Computed values

crystal  symmetry  system  functional  remark  result
Ti3SnO8  P2  F substituting for O (site 2 of 4), 1 in 32  r2SCAN+D3(BJ)-ATM  -  calculated largest energy gap near the Fermi level 2.882 eV; calculated HOMO-LUMO energy gap ΔE_HL 0.000 eV
Bi2BaLi4  R-3m  -  HSE  doubtful: it includes the strain energy of another functional's geometry  enthalpy of formation -0.80 eV per atom